First-principles data

## O$_{5}$SbV (C2/c)
r²SCAN+rVV10 with the gap of HSE06, with independent particles results
film's extinction coefficient k at 365 nm: 0.00
film's refractive index n at 365 nm: 2.18

## N$_{4}$Sc$_{3}$Ta (P6$_{3}$/mmc)
r²SCAN, with independent particles results
film's extinction coefficient k at 365 nm: 1.69
film's refractive index n at 365 nm: 2.67

## MnO$_{20}$Ru$_{4}$Sr$_{10}$ (I4/mmm)
r²SCAN, with independent particles results
film's extinction coefficient k at 365 nm: 0.54
film's refractive index n at 365 nm: 2.37

## CrLaSe$_{3}$ (Pnma)
r²SCAN with the gap of HSE06, with independent particles results
film's extinction coefficient k at 365 nm: 1.43
film's refractive index n at 365 nm: 3.27

## NbO$_{12}$Sb$_{6}$ (R-3)
r²SCAN, with independent particles results
film's extinction coefficient k at 365 nm: 0.22
film's refractive index n at 365 nm: 2.73

## La6Ir3Sn (P21/m)
r²SCAN, with independent particles results
film's extinction coefficient k at 365 nm: 2.47
film's refractive index n at 365 nm: 2.81

## GaNbNi$_{2}$ (P6$_{3}$/mmc)
r²SCAN, with independent particles results
film's extinction coefficient k at 365 nm: 3.30
film's refractive index n at 365 nm: 2.88

## HfPd$_{6}$Ta (P6$_{3}$/mmc)
r²SCAN, with independent particles results
film's extinction coefficient k at 365 nm: 3.56
film's refractive index n at 365 nm: 2.95

## O$_{6}$SbTaTi (P-1)
r²SCAN with the gap of HSE06, with independent particles results
film's extinction coefficient k at 365 nm: 0.00
film's refractive index n at 365 nm: 2.60

## Pd$_{4}$Sc$_{3}$ (R-3)
r²SCAN, with independent particles results
film's extinction coefficient k at 365 nm: 2.22
film's refractive index n at 365 nm: 2.68

## O$_{12}$SbY$_{6}$ (R-3)
r²SCAN, with independent particles results
film's extinction coefficient k at 365 nm: 0.00
film's refractive index n at 365 nm: 1.93

## cubic perovskite BaNbO3 (Pm-3m)
r²SCAN, with independent particles results
film's extinction coefficient k at 365 nm: 0.08
film's refractive index n at 365 nm: 1.77